Simulation summary

Ti4CoCu8Al3 (P4/mmm, no. 123), at 16 GPa
functional: DFT (PBEsol)
DOS within ~0.4 eV of EF: 0.776 states/eV per atom
spin polarization near the Fermi level: -11.35 %
maximum local spin moment: 1.115 μ_B